Simulation summary

At the transition-state theory with Eckart tunneling on PBE0-D3(BJ)//ωB97X-D3(BJ) level, the gas-phase ligand exchange WH2Cp2 + AlI3 → WHCp2I + AlHI2 (remark: not checked against measurements; the pair may be trapped as a complex) shows a log10 of the high-pressure-limit rate constant (cm³ molecule⁻¹ s⁻¹) at 100 °C of -19.5, a log10 of the high-pressure-limit rate constant (cm³ molecule⁻¹ s⁻¹) at 200 °C of -18.8, a log10 of the high-pressure-limit rate constant (cm³ molecule⁻¹ s⁻¹) at 300 °C of -18.4 and a log10 of the high-pressure-limit rate constant (cm³ molecule⁻¹ s⁻¹) at 400 °C of -18.0. At the transition-state theory with Eckart tunneling on PBE0-D3(BJ)//ωB97X-D3(BJ) level, the bimolecular oxidative-addition reaction between PtCl2(CO)(g) and SiHCl3(g) producing PtH(SiCl3)Cl2(CO)(g) (remark: the same calculation in ωB97M-V missed its lab check on rates; overstated, as the saddle lies below the reactants; may be far slower at low pressure; another path may be far faster) shows a log10 of the high-pressure-limit rate constant (cm³ molecule⁻¹ s⁻¹) at 100 °C of -11.3, a log10 of the high-pressure-limit rate constant (cm³ molecule⁻¹ s⁻¹) at 200 °C of -12.2, a log10 of the high-pressure-limit rate constant (cm³ molecule⁻¹ s⁻¹) at 300 °C of -12.8 and a log10 of the high-pressure-limit rate constant (cm³ molecule⁻¹ s⁻¹) at 400 °C of -13.2. At the transition-state theory with Eckart tunneling on r²SCAN-D4//ωB97X-D3(BJ) level, the exchange reaction NbBr5(g) + BCl3(g) → NbBr4Cl(g) + BBrCl2(g) (remark: not checked against measurements) shows a log10 of the high-pressure-limit rate constant (cm³ molecule⁻¹ s⁻¹) at 100 °C of -18.0, a log10 of the high-pressure-limit rate constant (cm³ molecule⁻¹ s⁻¹) at 200 °C of -17.4, a log10 of the high-pressure-limit rate constant (cm³ molecule⁻¹ s⁻¹) at 300 °C of -17.0 and a log10 of the high-pressure-limit rate constant (cm³ molecule⁻¹ s⁻¹) at 400 °C of -16.6. At the transition-state theory with Eckart tunneling on r²SCAN-D4//ωB97X-D3(BJ) level, the gas-phase protolysis Ru(EtCp)(dmpd) + HCOOH → Ru(HCOO)(dmpd) + EtCpH (EtCpH: 1-ethylcyclopentadiene, dmpd: 2,4-dimethylpentadienyl) (remark: the same calculation in ωB97M-V missed its lab check on rates) shows a log10 of the high-pressure-limit rate constant (cm³ molecule⁻¹ s⁻¹) at 100 °C of -33.9, a log10 of the high-pressure-limit rate constant (cm³ molecule⁻¹ s⁻¹) at 200 °C of -29.9, a log10 of the high-pressure-limit rate constant (cm³ molecule⁻¹ s⁻¹) at 300 °C of -27.2 and a log10 of the high-pressure-limit rate constant (cm³ molecule⁻¹ s⁻¹) at 400 °C of -25.3. At the transition-state theory with Eckart tunneling on ωB97M-V//ωB97X-D3(BJ) level, the gas-phase formation of SiBrCl(CH3)2 and CH4 from SiCl(CH3)3 and HBr by protonolysis (remark: this method missed its lab check on rates) shows a log10 of the high-pressure-limit rate constant (cm³ molecule⁻¹ s⁻¹) at 100 °C of -33.9, a log10 of the high-pressure-limit rate constant (cm³ molecule⁻¹ s⁻¹) at 200 °C of -29.6, a log10 of the high-pressure-limit rate constant (cm³ molecule⁻¹ s⁻¹) at 300 °C of -26.7 and a log10 of the high-pressure-limit rate constant (cm³ molecule⁻¹ s⁻¹) at 400 °C of -24.7. According to transition-state theory with Eckart tunneling on PW6B95-D3(BJ)//ωB97X-D3(BJ), the gas-phase abstraction reaction of Br atoms with Al(CH3)2Cl to give Al(CH2)(CH3)Cl and HBr (remark: the pair may be trapped as a complex) has a log10 of the high-pressure-limit rate constant (cm³ molecule⁻¹ s⁻¹) at 100 °C of -16.4, a log10 of the high-pressure-limit rate constant (cm³ molecule⁻¹ s⁻¹) at 200 °C of -15.3, a log10 of the high-pressure-limit rate constant (cm³ molecule⁻¹ s⁻¹) at 300 °C of -14.6 and a log10 of the high-pressure-limit rate constant (cm³ molecule⁻¹ s⁻¹) at 400 °C of -14.0. According to transition-state theory with Eckart tunneling on PW6B95-D3(BJ)//ωB97X-D3(BJ), the gas-phase abstraction SiHCl3 + O → SiCl3 + OH has a log10 of the high-pressure-limit rate constant (cm³ molecule⁻¹ s⁻¹) at 100 °C of -11.4, a log10 of the high-pressure-limit rate constant (cm³ molecule⁻¹ s⁻¹) at 200 °C of -11.5, a log10 of the high-pressure-limit rate constant (cm³ molecule⁻¹ s⁻¹) at 300 °C of -11.5 and a log10 of the high-pressure-limit rate constant (cm³ molecule⁻¹ s⁻¹) at 400 °C of -11.5. At the transition-state theory with Eckart tunneling on r²SCAN-D4//ωB97X-D3(BJ) level, the bimolecular oxidative-addition reaction between Pt(PF3)3(g) and HI(g) producing PtHI(PF3)3(g) (remark: the same calculation in ωB97M-V missed its lab check on rates; a lower saddle may exist; part of the path wasn't followed, so the barrier may be higher; overstated, as the saddle lies below the reactants; may be far slower at low pressure) shows a log10 of the high-pressure-limit rate constant (cm³ molecule⁻¹ s⁻¹) at 100 °C of -10.9, a log10 of the high-pressure-limit rate constant (cm³ molecule⁻¹ s⁻¹) at 200 °C of -11.3, a log10 of the high-pressure-limit rate constant (cm³ molecule⁻¹ s⁻¹) at 300 °C of -11.6 and a log10 of the high-pressure-limit rate constant (cm³ molecule⁻¹ s⁻¹) at 400 °C of -11.8. At the transition-state theory with Eckart tunneling on r²SCAN-D4//ωB97X-D3(BJ) level, the gas-phase insertion MoOCl3 + SiF2 → MoO(SiClF2)Cl2 (remark: the same calculation in ωB97M-V missed its lab check on rates; in ωB97M-V at 300 °C it's limited by collisions, so only an upper bound; overstated, as the saddle lies below the reactants; may be far slower at low pressure) shows a log10 of the high-pressure-limit rate constant (cm³ molecule⁻¹ s⁻¹) at 100 °C of -9.5, a log10 of the high-pressure-limit rate constant (cm³ molecule⁻¹ s⁻¹) at 200 °C of -9.5, a log10 of the high-pressure-limit rate constant (cm³ molecule⁻¹ s⁻¹) at 300 °C of -9.4 and a log10 of the high-pressure-limit rate constant (cm³ molecule⁻¹ s⁻¹) at 400 °C of -9.4. At the transition-state theory with Eckart tunneling on PW6B95-D3(BJ)//ωB97X-D3(BJ) level, the gas-phase protolysis ScCl3 + CH3C(O)OH → Sc(CH3C(O)O)Cl2 + HCl (remark: the same calculation in ωB97M-V missed its lab check on rates; in ωB97M-V at 300 °C it's limited by collisions, so only an upper bound; overstated, as the saddle lies below the reactants) shows a log10 of the high-pressure-limit rate constant (cm³ molecule⁻¹ s⁻¹) at 100 °C of -9.5, a log10 of the high-pressure-limit rate constant (cm³ molecule⁻¹ s⁻¹) at 200 °C of -9.4, a log10 of the high-pressure-limit rate constant (cm³ molecule⁻¹ s⁻¹) at 300 °C of -9.4 and a log10 of the high-pressure-limit rate constant (cm³ molecule⁻¹ s⁻¹) at 400 °C of -9.5. At the transition-state theory with Eckart tunneling on PW6B95-D3(BJ)//ωB97X-D3(BJ) level, the gas-phase reaction between SiH3N(CH3)2 and SiHCl yielding the insertion product CH3N(CH3)SiH2SiH2Cl (remark: the same calculation in ωB97M-V missed its lab check on rates; overstated, as the saddle lies below the reactants; may be far slower at low pressure) shows a log10 of the high-pressure-limit rate constant (cm³ molecule⁻¹ s⁻¹) at 100 °C of -10.0, a log10 of the high-pressure-limit rate constant (cm³ molecule⁻¹ s⁻¹) at 200 °C of -11.0, a log10 of the high-pressure-limit rate constant (cm³ molecule⁻¹ s⁻¹) at 300 °C of -11.7 and a log10 of the high-pressure-limit rate constant (cm³ molecule⁻¹ s⁻¹) at 400 °C of -12.1. At the transition-state theory with Eckart tunneling on PW6B95-D3(BJ)//ωB97X-D3(BJ) level, the gas-phase ligand exchange TaH2(CH3)Cl2 + SiH4 → TaH3Cl2 + SiH3CH3 (remark: not checked against measurements) shows a log10 of the high-pressure-limit rate constant (cm³ molecule⁻¹ s⁻¹) at 100 °C of -25.5, a log10 of the high-pressure-limit rate constant (cm³ molecule⁻¹ s⁻¹) at 200 °C of -23.1, a log10 of the high-pressure-limit rate constant (cm³ molecule⁻¹ s⁻¹) at 300 °C of -21.5 and a log10 of the high-pressure-limit rate constant (cm³ molecule⁻¹ s⁻¹) at 400 °C of -20.3. At the transition-state theory with Eckart tunneling on r²SCAN-D4//ωB97X-D3(BJ) level, the exchange reaction SiHCl3(g) + BBr3(g) → SiBrCl3(g) + BHBr2(g) (remark: not checked against measurements) shows a log10 of the high-pressure-limit rate constant (cm³ molecule⁻¹ s⁻¹) at 100 °C of -29.3, a log10 of the high-pressure-limit rate constant (cm³ molecule⁻¹ s⁻¹) at 200 °C of -26.3, a log10 of the high-pressure-limit rate constant (cm³ molecule⁻¹ s⁻¹) at 300 °C of -24.3 and a log10 of the high-pressure-limit rate constant (cm³ molecule⁻¹ s⁻¹) at 400 °C of -22.9. According to transition-state theory with Eckart tunneling on PW6B95-D3(BJ)//ωB97X-D3(BJ), the gas-phase addition MoO2Br2 + SiCl(CH3)3 → MoO(Si(CH3)3(O))Br2Cl (remark: not checked against measurements; may be far slower at low pressure) has a log10 of the high-pressure-limit rate constant (cm³ molecule⁻¹ s⁻¹) at 100 °C of -27.0, a log10 of the high-pressure-limit rate constant (cm³ molecule⁻¹ s⁻¹) at 200 °C of -24.6, a log10 of the high-pressure-limit rate constant (cm³ molecule⁻¹ s⁻¹) at 300 °C of -23.0 and a log10 of the high-pressure-limit rate constant (cm³ molecule⁻¹ s⁻¹) at 400 °C of -21.9. At the transition-state theory with Eckart tunneling on PBE0-D3(BJ)//ωB97X-D3(BJ) level, the gas-phase abstraction reaction of O atoms with Nb(CH3O)5 to give Nb(CH3O)4(HCHO) and OH (remark: not checked against measurements; overstated, as the saddle lies below the reactants) shows a log10 of the high-pressure-limit rate constant (cm³ molecule⁻¹ s⁻¹) at 100 °C of -9.3, a log10 of the high-pressure-limit rate constant (cm³ molecule⁻¹ s⁻¹) at 200 °C of -9.4, a log10 of the high-pressure-limit rate constant (cm³ molecule⁻¹ s⁻¹) at 300 °C of -9.7 and a log10 of the high-pressure-limit rate constant (cm³ molecule⁻¹ s⁻¹) at 400 °C of -10.1. At the transition-state theory with Eckart tunneling on PBE0-D3(BJ)//ωB97X-D3(BJ) level, the exchange reaction TaH3I2(g) + SiH4(g) → TaH4I(g) + SiH3I(g) (remark: not checked against measurements) shows a log10 of the high-pressure-limit rate constant (cm³ molecule⁻¹ s⁻¹) at 100 °C of -25.3, a log10 of the high-pressure-limit rate constant (cm³ molecule⁻¹ s⁻¹) at 200 °C of -21.7, a log10 of the high-pressure-limit rate constant (cm³ molecule⁻¹ s⁻¹) at 300 °C of -19.4 and a log10 of the high-pressure-limit rate constant (cm³ molecule⁻¹ s⁻¹) at 400 °C of -18.0.